Q: What does r2SCAN ΔSCF on r2SCAN+rVV10 geometries give for a surface Si atom (bonded to H and 2 Si, and to C of the adsorbate; 0.1 Å above the adsorbate-free surface's top heavy atom; one of 2 alike) beside reacted C2H2 (inserted into a surface Si-Si bond) on hydrogen-passivated Si(100)-2×1 surface with a single H on every dimer atom (coverage 0.85 per nm²) (remark: other products may be lower)?
A: The Si 2p3/2 XPS peak position on a binding-energy scale zeroed at the adsorbate-free surface's vacuum level and calibrated with one measured line is 104.32 eV, the ΔEB(Si 2p3/2) relative to the substrate line is 0.47 eV, the Si 2p3/2 CLS in the initial-state approximation, relative to the substrate peak is -0.05 eV and the final-state relaxation term in BE(Si 2p3/2) − BE(substrate Si 2p3/2) is 0.52 eV.

Q: What does PBEsol ΔSCF on r2SCAN+rVV10 geometries give for a surface Si atom (bonded to 3 O, and to O of the adsorbate; 1.9 Å below the adsorbate-free surface's top heavy atom) beside reacted H2O2 (split into OH (on Si) and CH4O (with CH3 from the slab, with no bond to the surface)) on amorphous SiO2 with 4.1 Si-CH3 groups/nm² (coverage 0.69 per nm²) (remark: its lab check passed, but had no case like this; one small patch, and a learned potential made the glass; other products may be lower)?
A: The Si 2p3/2 XPS peak position on a binding-energy scale zeroed at the adsorbate-free surface's vacuum level and calibrated with one measured line is 107.50 eV and the ΔEB(Si 2p3/2) relative to the substrate line is -0.33 eV.